formula; space group; functional; result
La2Mo2O7; No. 88; r2SCAN+U; "mean phonon frequency ⟨ω⟩ for La atoms 132 cm⁻¹; mean phonon frequency ⟨ω⟩ for Mo atoms 232 cm⁻¹; mean phonon frequency ⟨ω⟩ for O atoms 397 cm⁻¹"
AgAuSe; No. 4; r2SCAN+rVV10; "mean phonon frequency ⟨ω⟩ for Ag atoms 91 cm⁻¹; mean phonon frequency ⟨ω⟩ for Au atoms 82 cm⁻¹; mean phonon frequency ⟨ω⟩ for Se atoms 148 cm⁻¹"